DFT results

At the HSE06 level, interstitial H in xenotime-type scandium arsenate (remark: further charges may be stable) shows a charge-state transition level (+/-) referenced to the VBM of 4.49 eV and a charge-state transition level (+/-) under the CBM of 1.51 eV.
At the r²SCAN+rVV10 with HSE06 band edges level, O vacancy in C4H4CaO6 in C2/c (site 8f at 0.1 0.46 0.8) shows a charge-state transition level (2+/0) referenced to the VBM of 1.11 eV and a charge-state transition level (2+/0) under the CBM of 5.20 eV.
According to HSE06, Ga substituting for Si in Rh2BaSi9 in C2/c, #15 (frac. coords [0.0, 0.34, 0.52], Wyckoff symbol 8f) has a charge-state transition level (0/-) referenced to the VBM of 0.00 eV and a charge-state transition level (0/-) under the CBM of 0.34 eV.
According to r²SCAN with HSE06 band edges, Sr substituting for Ag in kesterite ZnAg2GeSe4 (on the 2c site with fractional coordinates (0, 0.5, 0.25)) has a charge-state transition level (+/0) referenced to the VBM of 1.25 eV and a charge-state transition level (+/0) under the CBM of 0.01 eV.
According to HSE06, Zn on In's site in bixbyite In2O3 in Ia-3 (site 24d at 0.28 0 0.25) has a charge-state transition level (2+/+) referenced to the VBM of 0.64 eV, a charge-state transition level (2+/+) under the CBM of 1.96 eV, a charge-state transition level (+/-) referenced to the VBM of 1.14 eV and a charge-state transition level (+/-) under the CBM of 1.45 eV.
According to HSE06, a S vacancy in 2H-zinc sulfide (remark: further charges may be stable) has a charge-state transition level (2+/0) referenced to the VBM of 1.56 eV, a charge-state transition level (2+/0) under the CBM of 1.88 eV, a charge-state transition level (0/2-) referenced to the VBM of 3.19 eV and a charge-state transition level (0/2-) under the CBM of 0.24 eV.
At the r²SCAN with HSE06 band edges level, Li vacancy in Li3AlF6 in Pna21 (site 4a at 0.13 0.65 0.49) (remark: further charges may be stable) shows a charge-state transition level (0/-) referenced to the VBM of 3.01 eV and a charge-state transition level (0/-) under the CBM of 7.69 eV.
According to r²SCAN+rVV10 with HSE06 band edges, Li on Cd's site in Cd4TeSe3 in P-43m (remark: further charges may be stable) has a charge-state transition level (0/-) referenced to the VBM of 0.20 eV and a charge-state transition level (0/-) under the CBM of 1.20 eV.
According to r²SCAN with HSE06 band edges, Al substituting for Ti in normal spinel magnesium orthotitanate (remark: further charges may be stable) has a charge-state transition level (0/-) referenced to the VBM of 1.87 eV and a charge-state transition level (0/-) under the CBM of 4.43 eV.
According to HSE06, vanadium substituting for La in rhombohedral lanthanum oxyfluoride has a charge-state transition level (2+/+) referenced to the VBM of 2.39 eV, a charge-state transition level (2+/+) under the CBM of 3.46 eV, a charge-state transition level (+/0) referenced to the VBM of 3.06 eV, a charge-state transition level (+/0) under the CBM of 2.79 eV, a charge-state transition level (0/-) referenced to the VBM of 4.22 eV and a charge-state transition level (0/-) under the CBM of 1.63 eV.
According to r²SCAN+rVV10 with HSE06 band edges, In substituting for Cd in Cd2HgS3 in Cc, #9 (4a site at (0.5, 0.08, 0.5)) has a charge-state transition level (+/0) referenced to the VBM of 1.51 eV and a charge-state transition level (+/0) under the CBM of 0.01 eV.
According to HSE06, Nb substituting for Ti in strontium titanate in Imma, #74 (remark: By its imaginary polar vibration the perfect crystal would distort at 0 K, and these numbers are for the undistorted form) has a charge-state transition level (+/0) referenced to the VBM of 3.38 eV and a charge-state transition level (+/0) under the CBM of 0.00 eV.
According to r²SCAN with HSE06 band edges, P on Si's site in Y2Si2O7 in P21/m (site 2e at 0.71 0.25 0.13) has a charge-state transition level (+/-) referenced to the VBM of 4.76 eV and a charge-state transition level (+/-) under the CBM of 2.31 eV.
At the r²SCAN with HSE06 band edges level, a Sn antisite on the Mg site in Sn2BeMgP4 in I-4, #82 (remark: further charges may be stable) shows a charge-state transition level (2+/+) referenced to the VBM of 1.48 eV, a charge-state transition level (2+/+) under the CBM of 0.40 eV, a charge-state transition level (+/0) referenced to the VBM of 1.68 eV and a charge-state transition level (+/0) under the CBM of 0.20 eV.
At the r²SCAN+rVV10 with HSE06 band edges level, F on Te's site in SrLaSbTe in R3m shows a charge-state transition level (+/0) referenced to the VBM of 0.90 eV and a charge-state transition level (+/0) under the CBM of 0.01 eV.
At the DD-RSH-CAM level, interstitial H in Ga6Ca5O14 in Cmc2_1, #36 shows a charge-state transition level (+/-) referenced to the VBM of 5.74 eV and a charge-state transition level (+/-) under the CBM of 1.06 eV.
According to r²SCAN with HSE06 band edges, an O vacancy in GaScCu2O4 in P-3m1, #164 (2d (1/3, 2/3, z) with z = 0.42) (remark: further charges may be stable) has a charge-state transition level (2+/+) referenced to the VBM of 0.48 eV, a charge-state transition level (2+/+) under the CBM of 2.04 eV, a charge-state transition level (+/0) referenced to the VBM of 0.76 eV and a charge-state transition level (+/0) under the CBM of 1.76 eV.
According to HSE06, N substituting for Se in Zn2HgMgSe4 in I-42m, #121 (remark: further charges may be stable) has a charge-state transition level (+/-) referenced to the VBM of 0.10 eV and a charge-state transition level (+/-) under the CBM of 1.88 eV.
At the HSE06 level, Bi on Ba's site in Ba3Bi2(PO4)4 in C2/c (site 4e at 0 0.05 0.25) shows a charge-state transition level (+/-) referenced to the VBM of 4.08 eV and a charge-state transition level (+/-) under the CBM of 1.45 eV.
According to HSE06, O vacancy in Ca2(C2O4)Cl2·2H2O in C2/m (site 4h at 0 0.19 0.5) has a charge-state transition level (2+/0) referenced to the VBM of 1.53 eV and a charge-state transition level (2+/0) under the CBM of 3.73 eV.
According to r²SCAN with HSE06 band edges, the Zn self-interstitial in ZnMg5O6 in C2/m, #12 (remark: further charges may be stable) has a charge-state transition level (2+/+) referenced to the VBM of 3.88 eV, a charge-state transition level (2+/+) under the CBM of 1.62 eV, a charge-state transition level (+/0) referenced to the VBM of 4.55 eV and a charge-state transition level (+/0) under the CBM of 0.95 eV.
At the HSE06 level, Al on Be's site in Zn4BeS5 in I-4m2 shows a charge-state transition level (+/-) referenced to the VBM of 3.55 eV and a charge-state transition level (+/-) under the CBM of 0.20 eV.
At the DD-RSH-CAM level, Y substituting for Cd in InCd2AgSe4 in I-42m, #121 shows a charge-state transition level (+/0) referenced to the VBM of 1.63 eV and a charge-state transition level (+/0) under the CBM of 0.01 eV.
According to HSE06, Ni on Al's site in SrAl2GeO6 in C2/c has a charge-state transition level (+/0) referenced to the VBM of 0.19 eV, a charge-state transition level (+/0) under the CBM of 5.43 eV, a charge-state transition level (0/-) referenced to the VBM of 2.61 eV and a charge-state transition level (0/-) under the CBM of 3.00 eV.
At the r²SCAN with HSE06 band edges level, W vacancy in RbLaW2O8 in C2/m (site 4i at 0.3 0 0.07) shows a charge-state transition level (-/3-) referenced to the VBM of 3.01 eV, a charge-state transition level (-/3-) under the CBM of 2.19 eV, a charge-state transition level (3-/6-) referenced to the VBM of 4.06 eV and a charge-state transition level (3-/6-) under the CBM of 1.14 eV.
According to DD-RSH-CAM, Zr substituting for La in Cu2BiLaO2Se2 in P4mm, #99 has a charge-state transition level (+/0) referenced to the VBM of 1.30 eV and a charge-state transition level (+/0) under the CBM of 0.00 eV.
According to r²SCAN with HSE06 band edges, the Sb self-interstitial in weberite-type calcium pyroantimonate (remark: further charges may be stable) has a charge-state transition level (5+/3+) referenced to the VBM of 1.12 eV, a charge-state transition level (5+/3+) under the CBM of 2.67 eV, a charge-state transition level (3+/2+) referenced to the VBM of 2.78 eV, a charge-state transition level (3+/2+) under the CBM of 1.00 eV, a charge-state transition level (2+/+) referenced to the VBM of 3.39 eV and a charge-state transition level (2+/+) under the CBM of 0.39 eV.
At the r²SCAN with HSE06 band edges level, the O self-interstitial in Sn3GeO8 in Immm, #71 shows a charge-state transition level (+/0) referenced to the VBM of 0.80 eV and a charge-state transition level (+/0) under the CBM of 2.07 eV.
According to HSE06, a Te vacancy in Dy4Te3S4 in C2/m, #12 (4i Wyckoff site with reduced coordinates (0.37, 0, 0.63)) (remark: further charges may be stable; 4f levels left out) has a charge-state transition level (2+/0) referenced to the VBM of 0.32 eV, a charge-state transition level (2+/0) under the CBM of 1.75 eV, a charge-state transition level (0/2-) referenced to the VBM of 1.90 eV and a charge-state transition level (0/2-) under the CBM of 0.17 eV.
According to r²SCAN with HSE06 band edges, a Na vacancy in sodium monophosphide in P2_12_12_1, #19 (4a site at (0.16, 0.33, 0.78)) has a charge-state transition level (0/-) referenced to the VBM of 0.06 eV and a charge-state transition level (0/-) under the CBM of 1.49 eV.
According to r²SCAN+rVV10 with HSE06 band edges, Fe substituting for Y in AgYTe2 in P-42_1m, #113 (remark: further charges may be stable) has a charge-state transition level (0/-) referenced to the VBM of 0.25 eV, a charge-state transition level (0/-) under the CBM of 1.19 eV, a charge-state transition level (-/2-) referenced to the VBM of 1.30 eV and a charge-state transition level (-/2-) under the CBM of 0.15 eV.
At the r²SCAN with HSE06 band edges level, Co substituting for In in AlIn3O6 in R-3, #148 (remark: further charges may be stable) shows a charge-state transition level (2+/+) referenced to the VBM of 0.63 eV, a charge-state transition level (2+/+) under the CBM of 2.71 eV, a charge-state transition level (+/0) referenced to the VBM of 1.21 eV, a charge-state transition level (+/0) under the CBM of 2.12 eV, a charge-state transition level (0/-) referenced to the VBM of 2.42 eV and a charge-state transition level (0/-) under the CBM of 0.92 eV.